DFT results

[PBEsol] LaSnBi2 (P4/mmm), neutral Bi self-interstitial, 32-atom cell, from the pure elements: formation energy = 1.84 eV
[HSE06+D3(BJ)] Mg2Ga2S5 (P-3m1), neutral H interstitial defect, 36-atom cell, from the pure elements (remark: doubtful: it includes the strain energy of another functional's geometry): formation energy = 2.01 eV
[r2SCAN] Ba2HfS4 (P21/m), neutral Hf-on-Ba antisite (6-fold site), 28-atom cell, from the pure elements: formation energy = 4.55 eV
[r2SCAN] ZrNbCAs (P-3m1), neutral As-on-C antisite (next to 6 Zr), 32-atom cell, from the pure elements: formation energy = 1.68 eV
[PBEsol] SnGe5 (P21), neutral H interstitial defect, 24-atom cell, Sn-rich: formation energy = 0.67 eV
[r2SCAN+SOC] LaRu2GeP (I4mm), neutral Ge-on-Ru antisite, 25-atom cell, from the pure elements: formation energy = 3.00 eV
[PET-MAD-S 1.6 (machine-learned potential)] Hg2Zn4STe5 (Cm), neutral Hg monovacancy (next to 1 S and 3 Te), 36-atom cell, from the pure elements: formation energy = 1.40 eV
[r2SCAN+rVV10] Cd2Zn2Se3Te (Pm), neutral Li interstitial defect, 32-atom cell, from the pure elements: formation energy = 0.13 eV
[LDA] Sc4AgAl3 (Pmmm), neutral Al-on-Sc antisite (next to 4 Ag and 4 Al), 32-atom cell, from the pure elements (remark: doubtful: it includes the strain energy of another functional's geometry): formation energy = 0.80 eV
[PBEsol] Sc4InGa3N8 (P3m1), neutral Ga monovacancy (site 2 of 3), 48-atom cell, from the pure elements (remark: doubtful: the cell isn't fully relaxed): formation energy = 6.62 eV
[PET-OMat-S (machine-learned potential)] UPdIn (P31m), neutral In monovacancy, 27-atom cell, from the pure elements: formation energy = 1.83 eV
[PBEsol] MgHfNi2Bi2 (Fdd2), neutral Hf-on-Bi antisite, 24-atom cell, from the pure elements: formation energy = 1.73 eV
[PBEsol] Ag5ZnIn (P4/mmm), neutral In interstitial, 28-atom cell, from the pure elements (remark: doubtful: a reported test of magnetic order or of stability may not show what is said of it): formation energy = -0.77 eV
[mBEEF] Co2GaGe2 (P-3m1), neutral Ga self-interstitial, 30-atom cell, from the pure elements (remark: doubtful: it includes the strain energy of another functional's geometry): formation energy = 2.18 eV
[r2SCAN+D3(BJ)] Sn2Ge2SSe7 (Pm), neutral H interstitial defect, 24-atom cell, from the pure elements: formation energy = 0.14 eV
[HSE06] CsMg2Cd2As3 (Pmmm), neutral As self-interstitial, 32-atom cell, from the pure elements (remark: doubtful: it includes the strain energy of another functional's geometry): formation energy = 2.16 eV
[SG4] CaLaCuSe2Te (Cmcm), neutral Ca vacancy, 36-atom cell, from the pure elements (remark: doubtful: it includes the strain energy of another functional's geometry): formation energy = 4.63 eV
[r2SCAN] Hf2SnGeO8 (C2/m), neutral O vacancy (next to 1 Ge and 2 Hf), 36-atom cell, from the pure elements: formation energy = 5.61 eV
[optB88-vdW] LiSrBi (Pnma), neutral Bi interstitial, 24-atom cell, from the pure elements (remark: doubtful: it includes the strain energy of another functional's geometry): formation energy = 2.42 eV
[r2SCAN] ScPt2Zn3 (P6/mmm), neutral Zn-on-Pt antisite, 36-atom cell, from the pure elements: formation energy = 0.93 eV
[r2SCAN+SOC] Y4Rh3Pd (P4/mmm), neutral Rh vacancy (site 1 of 3), 32-atom cell, from the pure elements: formation energy = 1.62 eV
[HSE06] Sc5Si2Bi (Fmmm), neutral Si-on-Bi antisite, 32-atom cell, from the pure elements (remark: doubtful: it includes the strain energy of another functional's geometry): formation energy = 0.09 eV
[r2SCAN] Ir4Co (C2/m), neutral Ir vacancy, 30-atom cell, Co-rich: formation energy = 2.18 eV
[vdW-DF3-opt1] V2Pd (Fd-3m), neutral V vacancy, 24-atom cell, Pd-rich (remark: doubtful: it includes the strain energy of another functional's geometry): formation energy = 0.76 eV
[r2SCAN] La2Cu3Ga4Al (P-4m2), neutral Cu vacancy (4-fold site), 30-atom cell, from the pure elements: formation energy = 1.16 eV
[r2SCAN+rVV10] Mn12Ge5 (R32), neutral Mn-on-Ge antisite (10-fold site), 34-atom cell, Mn-rich (remark: doubtful: it includes the strain energy of another functional's geometry): formation energy = 1.30 eV
[r2SCAN] CaRh3Sn2 (P6mm), neutral Ca monovacancy, 36-atom cell, from the pure elements: formation energy = 3.64 eV
[HSE06] Mg2HfIn (P4/mmm), neutral In self-interstitial, 32-atom cell, from the pure elements (remark: doubtful: it includes the strain energy of another functional's geometry): formation energy = 2.22 eV
[WC] Sn2Ge4SeTe5 (P1), neutral Sn monovacancy (next to 1 Se and 5 Te), 24-atom cell, from the pure elements (remark: doubtful: it includes the strain energy of another functional's geometry): formation energy = 0.74 eV
[HSE06] ScCuB (Cmcm), neutral B monovacancy, 30-atom cell, from the pure elements (remark: doubtful: it includes the strain energy of another functional's geometry): formation energy = 2.71 eV
[TM] Hf2Ru6C (Fm-3m), neutral Ru-on-Hf antisite, 36-atom cell, from the pure elements (remark: doubtful: it includes the strain energy of another functional's geometry): formation energy = 2.02 eV
[PET-OMat-S (machine-learned potential)] Ca3Cu4 (R-3), neutral Ca self-interstitial, 28-atom cell, Cu-rich (remark: doubtful: the cell, or its vacuum, may be too small for this result): formation energy = 0.47 eV